infinite-layer SrFeO₂, element: Fe
functional: r²SCAN+U+V
mean r2SCAN linear-response U: 6.45 eV
average metal–ligand intersite Hubbard V from linear response (r2SCAN): 1.16 eV

Fe₃Se₂S₄ (P2₁/c), element: Fe
functional: r²SCAN+U+V
mean r2SCAN linear-response U: 7.56 eV
average metal–ligand intersite Hubbard V from linear response (r2SCAN): 0.56 eV

InCrO₃ (R3c), element: Cr
functional: r²SCAN+U+V
mean r2SCAN linear-response U: 5.81 eV
average metal–ligand intersite Hubbard V from linear response (r2SCAN): 0.86 eV

Ca2MnZnSb2F2 (P-4m2), element: Mn
functional: r²SCAN+U+V
mean r2SCAN linear-response U: 4.65 eV
average metal–ligand intersite Hubbard V from linear response (r2SCAN): 0.11 eV

AlReO₂F₄ (P4/mmm), element: Re
functional: r²SCAN+U+V
mean r2SCAN linear-response U: 6.49 eV
average metal–ligand intersite Hubbard V from linear response (r2SCAN): 2.51 eV

rock-salt CrN (Fm-3m), element: Cr
functional: r²SCAN+U+V
mean r2SCAN linear-response U: 5.97 eV
average metal–ligand intersite Hubbard V from linear response (r2SCAN): 0.83 eV

SmCrSe₃ (Pnma), element: Cr
functional: r²SCAN+U+V
mean r2SCAN linear-response U: 6.10 eV
average metal–ligand intersite Hubbard V from linear response (r2SCAN): 0.48 eV